YbMn(PO4)2 [P-1] by r2SCAN+U → calculated minimum direct band gap 0.58 eV, calculated band gap in the presence of spin-orbit coupling 0.57 eV
Ti12AuIn3 [P4/mmm] by r²SCAN → net magnetization 1.1 μB/atom
Ca2Rh3Al9 [Cmcm] by r²SCAN → calculated Eg 0.0 eV
ZrTi2Cu2Zn2 [C2/m] by r²SCAN → dNN(Cu–Cu) 2.40 Å, first-neighbor distance r(Cu–Zn) 2.54 Å, first-neighbor distance r(Ti–Cu) 2.55 Å, first-neighbor distance r(Zr–Cu) 2.68 Å
Ca6Au2Ga [Fmmm] by r²SCAN → gallium electric field gradient (Vzz) 1.22 ×10²¹ V/m², EFG asymmetry parameter η at the Ga site 0.70, Ga quadrupolar coupling magnitude 5.05 MHz, highest-frequency Ga NQR line 2.73 MHz
Sc3Ag9Zn2 [Immm] by r²SCAN → real relative permittivity (n² − k²) at 633 nm -8.6, absorptive part ε2 of the complex permittivity for 633 nm light 11
K2Dy4Cu4Se9 [C2/m] by r2SCAN shifted to the HSE06 gap (remark: 4f levels left out) → calculated offset of the absorption onset above the band gap 1.04 eV, absorption threshold for vertical transitions at α = 10 μm⁻¹ 2.99 eV, α_direct at λ = 589 nm 0.58 per μm, ideal solar cell efficiency for a 0.5 μm thick absorber with direct absorption only 10.9 %
Zr3Nb2Sn3 [P63/mcm] by r²SCAN → PDOS(EF) of zirconium 4d orbitals per eV per atom of Zr 0.93, PDOS(EF) of niobium 4d orbitals per eV per atom of Nb 1.00, PDOS(EF) of tin 5s orbitals per eV per atom of Sn 0.015, PDOS(EF) of tin 5p orbitals per eV per atom of Sn 0.061
RbMgPuCl6 [P-31c] by r2SCAN+rVV10 shifted to the HSE06 gap → absorption threshold for vertical transitions at α = 1 μm⁻¹ 5.96 eV, calculated offset of the absorption onset above the band gap 2.34 eV, absorption threshold for vertical transitions at α = 10 μm⁻¹ 6.33 eV, α_direct at λ = 589 nm 0.00 per μm, ideal solar cell efficiency for a 0.5 μm thick absorber with direct absorption only 0.1 %
HgGeF5 [P-1] by r2SCAN+rVV10 shifted to the HSE06 gap → refractive index at 589 nm in a direction 21° from the b axis 1.61, n (λ = 589 nm, E at 37° to a) 1.63, index of refraction at 589 nm for light polarized 36° from the c-axis 1.88
BaY2ZnS5 [I4/mcm] by r²SCAN → normalized first moment of the occupied S 3p projected density of states about the VBM -2.45 eV
Sr2Pd4Ge3Si [P-4m2] by r²SCAN → L* 85, CIELAB a* -1, b* value 15, metric chroma C*ab 15
C12H12ClNO2S3 [P-1] by r2SCAN+rVV10 → cell volume per atom 11 A^3/atom
Hf3RhZn2 [P4/mmm] by r²SCAN (remark: metallic, and in good metals electrons carry most of the heat) → Pugh ratio (K/G) 2.99, speed of sound (longitudinal) 4.12 km/s, transverse sound velocity 1.98 km/s, mean acoustic wave velocity 2.23 km/s, Debye characteristic temperature 256 K, lower limit of lattice thermal conductivity 0.67 W m⁻¹ K⁻¹
Sc3VO6 [R-3] by GW (G0W0 from r2SCAN) → calculated Eg 2.2 eV
CeB4 [P4/mbm] by r²SCAN → average Bader charge of Ce 1.61 e, average Bader charge of B -0.40 e
Fr2ZnSe2 [Ibam] by r2SCAN+rVV10 shifted to the HSE06 gap → index of refraction along a at a wavelength of 589 nm 2.22, refractive index along the b axis at 589 nm 2.22, n (E ∥ c, λ = 589 nm) 2.32
KLiTcCl6 [P-31c] by r2SCAN+rVV10 → splitting between the top valence band and the next same-spin band 0.00 eV
MgFeTi(PO4)3 [R3c] by r2SCAN+U → E_above_hull 3 meV/atom, mass density 3.17 g/cc
Ca4CuAu3 [Pmm2] by r²SCAN → first-neighbor distance r(Cu–Au) 2.65 Å, dNN(Au–Au) 2.87 Å, first-neighbor distance r(Ca–Cu) 3.01 Å, first-neighbor distance r(Ca–Au) 3.03 Å
Sr4GaGe3 [Pmm2] by r²SCAN → number of electrons in occupied 4s states per Ga atom 1.4, gallium 4s band centre (filled states only, Fermi level at zero) -5.80 eV, number of electrons in occupied 4p states per Ga atom 2.8, gallium 4p band centre (filled states only, Fermi level at zero) -1.55 eV, number of electrons in occupied 4s states per Ge atom 1.6, germanium 4s band centre (filled states only, Fermi level at zero) -8.21 eV
VAsTe [Immm] by r²SCAN → modulus of the V atomic spin moment with SO coupling 1.29 μB
PaTcSiH2 [Cmcm] by r²SCAN → DOS at the Fermi level (SOC included) 0.56 per eV per atom
CuTiTeO6 [C2/c] by HSE06 → calculated minimum direct band gap 3.62 eV, calculated band gap in the presence of spin-orbit coupling 3.46 eV